Simulation summary

clean Cu2O(111) surface, Al atom (in CH3AlCl; bonded to C and Cl, and to 2 O of the surface) of reacted AlMe2Cl (split into CH3AlCl (on Cu and O) and CH3O (with O from the slab, with no bond to the surface)), coverage 0.81 per nm²
functional: r²SCAN+rVV10
remark: another termination may be more stable; the surface is metastable, as it has a lower form; other products may be lower
length of the Al–C bond: 1.93 angstrom
length of the Al–Cl bond: 2.30 angstrom
distance from Al to the nearest surface O atom: 1.77 angstrom
longest Al–O(surf) bond length: 1.79 angstrom
height above the topmost non-hydrogen atom of the adsorbate-free surface: 1.3 angstrom